DFT results

monoclinic HfO2 (space group P21/c, monoclinic), Ni incorporated on the Hf sublattice (Ni_{Hf}), charge -1, spin 1/2, about C1 symmetry, nucleus: O with 3 Hf at 2.09 to 2.20 Å and 1 Ni at 2.16 Å, 2.16 Å from the atom with the most spin by PBEsol on HSE06 geometries (remark: the ground state is unsure) → ¹⁷O A_iso -46.2 MHz, ¹⁷O dipolar hyperfine coupling T (A∥ = a_iso + 2T) -12.8 MHz, ¹⁷O nuclear quadrupole coupling e²Qq/h -2.05 MHz, atomic spin population (Voronoi partitioning) 0.081 electrons
CHOH* → HCO* + H* on the Si-terminated CoSi2(111) surface by harmonic transition-state theory on RPBE//rev-vdW-DF2 → 200 °C forward rate constant, log10(k/s⁻¹) 8.3, 300 °C forward rate constant, log10(k/s⁻¹) 9.1, 400 °C forward rate constant, log10(k/s⁻¹) 9.7, 300 °C reverse rate constant per site at unit coverages, log10(k/s⁻¹) 4.8